Q: What does HSE06 on r2SCAN geometries give for ZnO (P63mc) with Pb on 6.25% of the Zn sites (2.6×10²¹ cm⁻³) (periodic array of neutral dopants, at the undoped r2SCAN lattice, no spin-orbit coupling) (remark: not checked against measurements)?
A: The Pb p level centre in the conduction band, measured from the valence-band maximum is 5.80 eV, the bottom of the Pb p level in the conduction band (above the valence band edge) is 5.71 eV, the top of the lead p level in the conduction band, referenced to the valence band top is 5.84 eV, the filling fraction of the Pb p level lying in the CB is 0.0 % and the share on Pb of the Pb p level in the conduction band is 37 %.